compound & space group & method & highest lattice vibrational frequency [1/cm] & highest LO phonon frequency at Γ [1/cm] & phonon band centre [1/cm] & Debye temperature θ$_D$ from the average phonon frequency [K] & largest phonon DOS gap [1/cm] & zero-point vibrational energy [meV atom⁻¹] \\
\hline
Zn3BeO4 & I-42m & DFT-r2SCAN & 790 & 789 & 388 & 745 & 112 & 72.2 \\
As2Se2S & C2/m & r2SCAN+rVV10 & 350 & 350 & 153 & 294 & 25 & 28.5 \\